| Compound | Space group | System | Method | Result |
|---|---|---|---|---|
| Ta5N6 | P63/mcm | point defect Os_i | r²SCAN | Bader charge of Os 0.97 e; magnetic moment of Os 0 μB; relaxation volume 7.4 Å³; shortest Os-N distance 2.11 Å; shortest Os-Ta distance 2.74 Å |
| Ni2Al3 | P-3m1 | Os on Ni's site | r²SCAN | Bader charge of Os -4.71 e; magnetic moment of Os 0 μB; relaxation volume 7.5 Å³; shortest Os-Al distance 2.46 Å; shortest Os-Ni distance 2.76 Å |
| trimolybdenum silicide | Pm-3n | point defect Os_Si | r²SCAN | Bader charge of Os -1.23 e; magnetic moment of Os 0 μB; relaxation volume 4.0 Å³; shortest Os-Mo distance 2.75 Å |